Simulation summary

We ran SevenNet-l3i5 (machine-learned potential) on ZrS2 (zirconium disulfide) [P42/nmc] and found that its volume is 21.4 Å³/atom.